{"compound": "ordered Mg0.5Zn0.5S", "space_group": "No. 115", "method": "MACE-MPA-0+D3(BJ) (machine-learned potential)", "formation energy from the elements [eV per atom]": -1.18}
{"compound": "HfWN2", "space_group": "No. 187", "method": "LDA", "formation energy from the elements [eV per atom]": -1.54}
{"compound": "ScV", "space_group": "No. 166", "method": "PBE", "remark": "doubtful", "formation energy from the elements [eV per atom]": 0.41}
{"compound": "K3Fe2Cl7", "space_group": "No. 139", "method": "LDA", "remark": "doubtful: it includes the strain energy of another functional's geometry", "formation energy from the elements [eV per atom]": -1.41}
{"compound": "pyrite CuS2", "system": "initial structure: P21", "method": "SevenNet-l3i5 (machine-learned potential)", "remark": "doubtful: it includes the strain energy of another functional's geometry", "formation energy from the elements [eV per atom]": -0.10}
{"compound": "Eu2Ni2Ga", "space_group": "No. 55", "method": "PBE+U", "formation energy from the elements [eV per atom]": -0.18}
{"compound": "ordered Cd0.5Mg0.5BrI", "space_group": "No. 25", "method": "PBE+D3(BJ)", "formation energy from the elements [eV per atom]": -1.18}
{"compound": "Ru2NiGe2Si", "space_group": "No. 156", "method": "PBEsol", "formation energy from the elements [eV per atom]": -0.24}